Simulation summary

Task: estimate the PET-MAD-S 1.6 (machine-learned potential) result for Rb₂Pb₃Te₅ (space group C2/m).
Answer: lowest ω_opt(Γ) (< 0 if imaginary) 24.38 cm⁻¹

Task: estimate the DFT (PBEsol) result for SrCaSi₄O₁₀ (space group P1).
Answer: average volume per atom 10.4 Å³ per atom

Q: What does TM give for TaNbSn₄ (space group I422) (remark: doubtful: it includes the strain energy of another functional's geometry)?
A: The heat of formation is -0.21 eV per atom.

Task: estimate the DFT (PBEsol) result for IrCo₃ (space group Imm2) (+0.8% biaxial strain parallel to (001)).
Answer: a-axis lattice constant 2.593 angstrom, unit-cell edge length b 8.204 angstrom, cell parameter along the c axis 4.362 angstrom, density 13.21 g/cm3, mean distance to the closest neighbouring atom 2.513 angstrom and shortest Co nearest-neighbour distance 2.510 angstrom

Q: What does DFT (PBEsol) give for BaSrGeAs2 (space group P21) (+1.5% biaxial strain in the (001) plane)?
A: The mh* (harmonic average over directions) is 0.684 m0, the strain energy Es is 3.215 meV atom⁻¹ and the ⟨σ∥⟩ (tension positive) is 1.216 GPa.

Q: What does MACE-MPA-0 (machine-learned potential) give for Hf₂Pt₃Cu₃ (space group Pmmm) (remark: without LO-TO splitting)?
A: The top zone-centre optical mode is 175 cm⁻¹.

Q: What does HSE06 hybrid DFT give for Zr₄In₂AlGa (space group Cmmm)?
A: The theoretical energy gap is 0.00 eV.

Q: What does r2SCAN meta-GGA give for SrMnIrAs₂ (space group F222)?
A: The electronic density of states near the Fermi level (within about 0.4 eV) is 0.460 states/eV per atom and the maximum site-projected spin moment is 3.595 Bohr magnetons.